Simulation summary

According to HSE06 + Boltzmann transport with a constant relaxation time, L12 Al3Lu [Pm-3m] (r2SCAN structure) (remark: the same calculation in r2SCAN missed its lab check on Hall coefficients for a constant mean free path) has a low-field Hall coefficient R0 at T = 295 K of -2.56 ×10⁻¹⁰ m³/C.
At the PBEsol + Boltzmann transport with a constant mean free path level, S₆SnTa₃ [No. 193] (at the r2SCAN equilibrium geometry) (remark: the same calculation in r2SCAN missed its lab check; so anisotropic that a polycrystal's value can lie far from the mean) shows a normal Hall coefficient at 295 K (low field along a, negative for n-type conduction) of 10.0 ×10⁻¹⁰ m³/C, an ordinary weak-field Hall coefficient at 295 K with the field along the c axis (negative for electron-like carriers) of 15.3 ×10⁻¹⁰ m³/C and an ordinary Hall coefficient R0 in the weak-field limit at 295 K, averaged over directions (negative for electron-like carriers) of 11.8 ×10⁻¹⁰ m³/C.
At the LAK + Boltzmann transport with a constant mean free path level, AlHfPt [No. 190] (at the r2SCAN equilibrium geometry) (remark: the same calculation in r2SCAN missed its lab check; so anisotropic that a polycrystal's value can lie far from the mean) shows a normal Hall coefficient at 295 K (low field along a, negative for n-type conduction) of 3.93 ×10⁻¹⁰ m³/C, an ordinary weak-field Hall coefficient at 295 K with the field along the c axis (negative for electron-like carriers) of 22.3 ×10⁻¹⁰ m³/C and an ordinary Hall coefficient R0 in the weak-field limit at 295 K, averaged over directions (negative for electron-like carriers) of 10.1 ×10⁻¹⁰ m³/C.
At the r2SCAN with spin–orbit coupling + Boltzmann transport with a constant mean free path level, gamma-H₃NiZr (r2SCAN-optimized geometry with lattice parameters a < c < b) (remark: the same calculation in r2SCAN missed its lab check; a component's sign depends on the scattering that is assumed) shows a normal Hall coefficient at 295 K (low field along a, negative for n-type conduction) of -0.700 ×10⁻¹⁰ m³/C, a weak-field ordinary Hall coefficient at 295 K with the magnetic field along the b axis of 1.33 ×10⁻¹⁰ m³/C, an ordinary weak-field Hall coefficient at 295 K with the field along the c axis (negative for electron-like carriers) of 1.95 ×10⁻¹⁰ m³/C and an ordinary Hall coefficient R0 in the weak-field limit at 295 K, averaged over directions (negative for electron-like carriers) of 0.859 ×10⁻¹⁰ m³/C.
According to r2SCAN + Boltzmann transport with a constant mean free path, tetragonal pentamolybdenum trisilicide (at the r2SCAN equilibrium geometry) (remark: this method missed its lab check; the bands' parts of the mean Hall coefficient nearly cancel, so unequal scattering could change even its sign) has a normal Hall coefficient at 295 K (low field along a, negative for n-type conduction) of -2.77 ×10⁻¹⁰ m³/C, an ordinary weak-field Hall coefficient at 295 K with the field along the c axis (negative for electron-like carriers) of 0.867 ×10⁻¹⁰ m³/C and an ordinary Hall coefficient R0 in the weak-field limit at 295 K, averaged over directions (negative for electron-like carriers) of -1.56 ×10⁻¹⁰ m³/C.
At the PBEsol + Boltzmann transport with a constant relaxation time level, trinickel boride [No. 62] (r2SCAN-optimized geometry with lattice parameters c < a < b) (remark: the same calculation in r2SCAN missed its lab check on Hall coefficients for a constant mean free path; a component's sign depends on the scattering that is assumed) shows a normal Hall coefficient at 295 K (low field along a, negative for n-type conduction) of 0.152 ×10⁻¹⁰ m³/C, a weak-field ordinary Hall coefficient at 295 K with the magnetic field along the b axis of -0.413 ×10⁻¹⁰ m³/C, an ordinary weak-field Hall coefficient at 295 K with the field along the c axis (negative for electron-like carriers) of -2.06 ×10⁻¹⁰ m³/C and an ordinary Hall coefficient R0 in the weak-field limit at 295 K, averaged over directions (negative for electron-like carriers) of -0.775 ×10⁻¹⁰ m³/C.
At the r2SCAN with spin–orbit coupling + Boltzmann transport with a constant mean free path level, cubic BaNbO₃ (at the r2SCAN equilibrium geometry) (remark: the same calculation in r2SCAN missed its lab check) shows a low-field Hall coefficient R0 at T = 295 K of -3.23 ×10⁻¹⁰ m³/C.
According to PBEsol + Boltzmann transport with electron-phonon scattering, MgAg2Zn [Fm-3m] (remark: the same calculation in r2SCAN missed its lab check on Hall coefficients for a constant mean free path) has a low-field Hall coefficient R0 at T = 295 K of 0.283 ×10⁻¹⁰ m³/C and a Hall mobility limited by electron-phonon scattering at T = 295 K of 6.0 cm² V⁻¹ s⁻¹.
At the r2SCAN + Boltzmann transport with a constant mean free path level, LuNiSn4 [Cmmm] (r2SCAN structure, axes a < c < b) (remark: this method missed its lab check; a component's sign depends on the scattering that is assumed; the bands' parts of the mean Hall coefficient nearly cancel, so unequal scattering could change even its sign; so anisotropic that a polycrystal's value can lie far from the mean) shows a normal Hall coefficient at 295 K (low field along a, negative for n-type conduction) of 1.50 ×10⁻¹⁰ m³/C, a weak-field ordinary Hall coefficient at 295 K with the magnetic field along the b axis of 0.263 ×10⁻¹⁰ m³/C, an ordinary weak-field Hall coefficient at 295 K with the field along the c axis (negative for electron-like carriers) of 5.54 ×10⁻¹⁰ m³/C and an ordinary Hall coefficient R0 in the weak-field limit at 295 K, averaged over directions (negative for electron-like carriers) of 2.44 ×10⁻¹⁰ m³/C.
At the r2SCAN with spin–orbit coupling + Boltzmann transport with a constant mean free path level, B₄LuRu [No. 55] (r2SCAN-optimized geometry with lattice parameters c < a < b) (remark: the same calculation in r2SCAN missed its lab check) shows a normal Hall coefficient at 295 K (low field along a, negative for n-type conduction) of -5.59 ×10⁻¹⁰ m³/C, a weak-field ordinary Hall coefficient at 295 K with the magnetic field along the b axis of -7.05 ×10⁻¹⁰ m³/C, an ordinary weak-field Hall coefficient at 295 K with the field along the c axis (negative for electron-like carriers) of -5.67 ×10⁻¹⁰ m³/C and an ordinary Hall coefficient R0 in the weak-field limit at 295 K, averaged over directions (negative for electron-like carriers) of -6.10 ×10⁻¹⁰ m³/C.
At the LAK + Boltzmann transport with a constant relaxation time level, Al₂BaSi₂ [No. 62] (r2SCAN-relaxed structure, b < a < c) (remark: the same calculation in r2SCAN missed its lab check on Hall coefficients for a constant mean free path; its Fermi surface is small, so slight doping could change this greatly; the mean Hall coefficient's sign depends on the scattering that is assumed; so anisotropic that a polycrystal's value can lie far from the mean) shows a normal Hall coefficient at 295 K (low field along a, negative for n-type conduction) of 7.27 ×10⁻¹⁰ m³/C, a weak-field ordinary Hall coefficient at 295 K with the magnetic field along the b axis of -102 ×10⁻¹⁰ m³/C, an ordinary weak-field Hall coefficient at 295 K with the field along the c axis (negative for electron-like carriers) of -439 ×10⁻¹⁰ m³/C and an ordinary Hall coefficient R0 in the weak-field limit at 295 K, averaged over directions (negative for electron-like carriers) of -178 ×10⁻¹⁰ m³/C.
At the PBEsol + Boltzmann transport with a constant relaxation time level, Heusler AlPd₂Sc [No. 225] (at the r2SCAN equilibrium geometry) (remark: the same calculation in r2SCAN missed its lab check on Hall coefficients for a constant mean free path; the lattice has imaginary phonons at 295 K in one or more functionals) shows a low-field Hall coefficient R0 at T = 295 K of 0.653 ×10⁻¹⁰ m³/C.
According to HSE06 + Boltzmann transport with a constant relaxation time, 6R-CaSi2 [R-3m] (r2SCAN structure) (remark: the same calculation in r2SCAN missed its lab check on Hall coefficients for a constant mean free path; so anisotropic that a polycrystal's value can lie far from the mean) has a normal Hall coefficient at 295 K (low field along a, negative for n-type conduction) of 14.6 ×10⁻¹⁰ m³/C, an ordinary weak-field Hall coefficient at 295 K with the field along the c axis (negative for electron-like carriers) of -10.5 ×10⁻¹⁰ m³/C and an ordinary Hall coefficient R0 in the weak-field limit at 295 K, averaged over directions (negative for electron-like carriers) of 6.27 ×10⁻¹⁰ m³/C.
At the HSE06 + Boltzmann transport with a constant mean free path level, Heusler AlPd₂Zr (at the r2SCAN equilibrium geometry) (remark: the same calculation in r2SCAN missed its lab check; the lattice has imaginary phonons at 295 K in one or more functionals) shows a low-field Hall coefficient R0 at T = 295 K of 0.019 ×10⁻¹⁰ m³/C.
According to HSE06 + Boltzmann transport with a constant relaxation time, As₂BaCu₆ [No. 123] (at the r2SCAN equilibrium geometry) (remark: the same calculation in r2SCAN missed its lab check on Hall coefficients for a constant mean free path) has a normal Hall coefficient at 295 K (low field along a, negative for n-type conduction) of 5.23 ×10⁻¹⁰ m³/C, an ordinary weak-field Hall coefficient at 295 K with the field along the c axis (negative for electron-like carriers) of -5.36 ×10⁻¹⁰ m³/C and an ordinary Hall coefficient R0 in the weak-field limit at 295 K, averaged over directions (negative for electron-like carriers) of 1.70 ×10⁻¹⁰ m³/C.
At the r2SCAN with spin–orbit coupling + Boltzmann transport with a constant mean free path level, AgSbTe2 [P4/mmm] (r2SCAN structure) (remark: the same calculation in r2SCAN missed its lab check; without dispersion, so weakly bound layers or chains may lie too far apart; the lattice has imaginary phonons at 295 K in one or more functionals; the mean Hall coefficient's sign depends on the scattering that is assumed; may not be converged) shows a normal Hall coefficient at 295 K (low field along a, negative for n-type conduction) of 0.933 ×10⁻¹⁰ m³/C, an ordinary weak-field Hall coefficient at 295 K with the field along the c axis (negative for electron-like carriers) of 1.14 ×10⁻¹⁰ m³/C and an ordinary Hall coefficient R0 in the weak-field limit at 295 K, averaged over directions (negative for electron-like carriers) of 1.00 ×10⁻¹⁰ m³/C.
According to PBEsol + Boltzmann transport with a constant mean free path, IrPdB [Fdd2] (r2SCAN structure, axes c < a < b) (remark: the same calculation in r2SCAN missed its lab check) has a normal Hall coefficient at 295 K (low field along a, negative for n-type conduction) of -4.74 ×10⁻¹⁰ m³/C, a weak-field ordinary Hall coefficient at 295 K with the magnetic field along the b axis of -0.942 ×10⁻¹⁰ m³/C, an ordinary weak-field Hall coefficient at 295 K with the field along the c axis (negative for electron-like carriers) of 1.28 ×10⁻¹⁰ m³/C and an ordinary Hall coefficient R0 in the weak-field limit at 295 K, averaged over directions (negative for electron-like carriers) of -1.47 ×10⁻¹⁰ m³/C.
According to HSE06 + Boltzmann transport with a constant relaxation time, Cd₃In [No. 221] (at the r2SCAN equilibrium geometry) (remark: the same calculation in r2SCAN missed its lab check on Hall coefficients for a constant mean free path; the lattice has imaginary phonons at 295 K in one or more functionals) has a low-field Hall coefficient R0 at T = 295 K of -0.662 ×10⁻¹⁰ m³/C.
According to r2SCAN + Boltzmann transport with a constant relaxation time, GePdY [No. 44] (r2SCAN-optimized geometry with lattice parameters a < c < b) (remark: this method missed its lab check on Hall coefficients for a constant mean free path; so anisotropic that a polycrystal's value can lie far from the mean) has a normal Hall coefficient at 295 K (low field along a, negative for n-type conduction) of 6.08 ×10⁻¹⁰ m³/C, a weak-field ordinary Hall coefficient at 295 K with the magnetic field along the b axis of 14.6 ×10⁻¹⁰ m³/C, an ordinary weak-field Hall coefficient at 295 K with the field along the c axis (negative for electron-like carriers) of 10.6 ×10⁻¹⁰ m³/C and an ordinary Hall coefficient R0 in the weak-field limit at 295 K, averaged over directions (negative for electron-like carriers) of 10.4 ×10⁻¹⁰ m³/C.
At the r2SCAN with spin–orbit coupling + Boltzmann transport with a constant mean free path level, LuZn₁₂ [No. 139] (at the r2SCAN equilibrium geometry) (remark: the same calculation in r2SCAN missed its lab check; the mean Hall coefficient's sign depends on the scattering that is assumed) shows a normal Hall coefficient at 295 K (low field along a, negative for n-type conduction) of -0.674 ×10⁻¹⁰ m³/C, an ordinary weak-field Hall coefficient at 295 K with the field along the c axis (negative for electron-like carriers) of 4.34 ×10⁻¹⁰ m³/C and an ordinary Hall coefficient R0 in the weak-field limit at 295 K, averaged over directions (negative for electron-like carriers) of 0.998 ×10⁻¹⁰ m³/C.
At the r2SCAN with spin–orbit coupling + Boltzmann transport with a constant mean free path level, BaMo₃Se₃ [No. 176] (at the r2SCAN equilibrium geometry) (remark: the same calculation in r2SCAN missed its lab check; the mean Hall coefficient's sign depends on the scattering that is assumed; may not be converged; so anisotropic that a polycrystal's value can lie far from the mean) shows a normal Hall coefficient at 295 K (low field along a, negative for n-type conduction) of -7.35 ×10⁻¹⁰ m³/C, an ordinary weak-field Hall coefficient at 295 K with the field along the c axis (negative for electron-like carriers) of -18.2 ×10⁻¹⁰ m³/C and an ordinary Hall coefficient R0 in the weak-field limit at 295 K, averaged over directions (negative for electron-like carriers) of -11.0 ×10⁻¹⁰ m³/C.
According to LAK + Boltzmann transport with a constant relaxation time, D019 ZrNi3 [P63/mmc] (r2SCAN structure) (remark: the same calculation in r2SCAN missed its lab check on Hall coefficients for a constant mean free path; a component's sign depends on the scattering that is assumed; so anisotropic that a polycrystal's value can lie far from the mean) has a normal Hall coefficient at 295 K (low field along a, negative for n-type conduction) of 24.5 ×10⁻¹⁰ m³/C, an ordinary weak-field Hall coefficient at 295 K with the field along the c axis (negative for electron-like carriers) of 65.4 ×10⁻¹⁰ m³/C and an ordinary Hall coefficient R0 in the weak-field limit at 295 K, averaged over directions (negative for electron-like carriers) of 38.1 ×10⁻¹⁰ m³/C.
According to HSE06 + Boltzmann transport with a constant relaxation time, Zr5Ir3 [P63/mcm] (r2SCAN structure) (remark: the same calculation in r2SCAN missed its lab check on Hall coefficients for a constant mean free path; so anisotropic that a polycrystal's value can lie far from the mean) has a normal Hall coefficient at 295 K (low field along a, negative for n-type conduction) of 0.660 ×10⁻¹⁰ m³/C, an ordinary weak-field Hall coefficient at 295 K with the field along the c axis (negative for electron-like carriers) of -28.0 ×10⁻¹⁰ m³/C and an ordinary Hall coefficient R0 in the weak-field limit at 295 K, averaged over directions (negative for electron-like carriers) of -8.88 ×10⁻¹⁰ m³/C.
According to PBEsol + Boltzmann transport with a constant mean free path, BiO₄Pd₂ [No. 2] (crystal structure from r²SCAN, cell edges a, b, c in order of increasing length) (remark: the same calculation in r2SCAN missed its lab check; it has a gap, or nearly one, in some functional, so may be no metal; a component's sign depends on the scattering that is assumed; so anisotropic that a polycrystal's value can lie far from the mean) has an ordinary Hall coefficient R0 in the weak-field limit at 295 K, averaged over directions (negative for electron-like carriers) of -19.1 ×10⁻¹⁰ m³/C.
According to HSE06 + Boltzmann transport with a constant mean free path, ThCr2Si2-type Co₂Si₂Sr (at the r2SCAN equilibrium geometry) (remark: the same calculation in r2SCAN missed its lab check; the mean Hall coefficient's sign depends on the scattering that is assumed) has a normal Hall coefficient at 295 K (low field along a, negative for n-type conduction) of 3.98 ×10⁻¹⁰ m³/C, an ordinary weak-field Hall coefficient at 295 K with the field along the c axis (negative for electron-like carriers) of -4.62 ×10⁻¹⁰ m³/C and an ordinary Hall coefficient R0 in the weak-field limit at 295 K, averaged over directions (negative for electron-like carriers) of 1.11 ×10⁻¹⁰ m³/C.
At the RPBE + Boltzmann transport with electron-phonon scattering level, half-Heusler MgNiSb [No. 216] (remark: the same calculation in r2SCAN missed its lab check on Hall coefficients for a constant mean free path) shows a low-field Hall coefficient R0 at T = 295 K of 1.84 ×10⁻¹⁰ m³/C and a Hall mobility limited by electron-phonon scattering at T = 295 K of 19 cm² V⁻¹ s⁻¹.
At the r2SCAN + Boltzmann transport with a constant relaxation time level, Al₄Zr₅ [No. 193] (at the r2SCAN equilibrium geometry) (remark: this method missed its lab check on Hall coefficients for a constant mean free path; so anisotropic that a polycrystal's value can lie far from the mean) shows a normal Hall coefficient at 295 K (low field along a, negative for n-type conduction) of -1.65 ×10⁻¹⁰ m³/C, an ordinary weak-field Hall coefficient at 295 K with the field along the c axis (negative for electron-like carriers) of 13.9 ×10⁻¹⁰ m³/C and an ordinary Hall coefficient R0 in the weak-field limit at 295 K, averaged over directions (negative for electron-like carriers) of 3.52 ×10⁻¹⁰ m³/C.
At the LAK + Boltzmann transport with a constant relaxation time level, C15 NaPt₂ (at the r2SCAN equilibrium geometry) (remark: the same calculation in r2SCAN missed its lab check on Hall coefficients for a constant mean free path) shows a low-field Hall coefficient R0 at T = 295 K of 2.11 ×10⁻¹⁰ m³/C.
According to PBEsol + Boltzmann transport with a constant mean free path, CoSb2 [Pnnm] (r2SCAN structure, axes c < a < b) (remark: the same calculation in r2SCAN missed its lab check; a component's sign depends on the scattering that is assumed; so anisotropic that a polycrystal's value can lie far from the mean) has a normal Hall coefficient at 295 K (low field along a, negative for n-type conduction) of 1.03 ×10⁻¹⁰ m³/C, a weak-field ordinary Hall coefficient at 295 K with the magnetic field along the b axis of 1.02 ×10⁻¹⁰ m³/C, an ordinary weak-field Hall coefficient at 295 K with the field along the c axis (negative for electron-like carriers) of 19.0 ×10⁻¹⁰ m³/C and an ordinary Hall coefficient R0 in the weak-field limit at 295 K, averaged over directions (negative for electron-like carriers) of 7.01 ×10⁻¹⁰ m³/C.
At the r2SCAN with spin–orbit coupling + Boltzmann transport with a constant relaxation time level, CaPtSb [No. 62] (r2SCAN-relaxed structure, b < a < c) (remark: the same calculation in r2SCAN missed its lab check on Hall coefficients for a constant mean free path; a component's sign depends on the scattering that is assumed; so anisotropic that a polycrystal's value can lie far from the mean) shows a normal Hall coefficient at 295 K (low field along a, negative for n-type conduction) of 8.28 ×10⁻¹⁰ m³/C, a weak-field ordinary Hall coefficient at 295 K with the magnetic field along the b axis of 1.27 ×10⁻¹⁰ m³/C, an ordinary weak-field Hall coefficient at 295 K with the field along the c axis (negative for electron-like carriers) of 4.28 ×10⁻¹⁰ m³/C and an ordinary Hall coefficient R0 in the weak-field limit at 295 K, averaged over directions (negative for electron-like carriers) of 4.61 ×10⁻¹⁰ m³/C.
At the HSE06 + Boltzmann transport with a constant mean free path level, CGaMo₂ MAX phase (at the r2SCAN equilibrium geometry) (remark: the same calculation in r2SCAN missed its lab check; the mean Hall coefficient's sign depends on the scattering that is assumed; so anisotropic that a polycrystal's value can lie far from the mean) shows a normal Hall coefficient at 295 K (low field along a, negative for n-type conduction) of -1.31 ×10⁻¹⁰ m³/C, an ordinary weak-field Hall coefficient at 295 K with the field along the c axis (negative for electron-like carriers) of 0.039 ×10⁻¹⁰ m³/C and an ordinary Hall coefficient R0 in the weak-field limit at 295 K, averaged over directions (negative for electron-like carriers) of -0.861 ×10⁻¹⁰ m³/C.
At the LAK + Boltzmann transport with a constant relaxation time level, Ta6Zn7 [R-3m] (r2SCAN structure) (remark: the same calculation in r2SCAN missed its lab check on Hall coefficients for a constant mean free path) shows a normal Hall coefficient at 295 K (low field along a, negative for n-type conduction) of 7.54 ×10⁻¹⁰ m³/C, an ordinary weak-field Hall coefficient at 295 K with the field along the c axis (negative for electron-like carriers) of -23.1 ×10⁻¹⁰ m³/C and an ordinary Hall coefficient R0 in the weak-field limit at 295 K, averaged over directions (negative for electron-like carriers) of -2.66 ×10⁻¹⁰ m³/C.